Calculated properties

| formula | space group | case | theory | remark | result |
|---|---|---|---|---|---|
| Rh15Ir2Pt19 | P-1 | distant dopant pair | GGA-PBEsol | - | average DOS within approximately ±0.4 eV of the Fermi level 1.510 states/eV per atom; energy of the pair relative to the two isolated defects -0.002 eV |
| Ti3CoS6 | R-3 | neutral Co_S, relative to the pure elements, supercell of 30 atoms | r²SCAN+rVV10 | doubtful: it includes the strain energy of another functional's geometry | energy of formation 2.69 eV |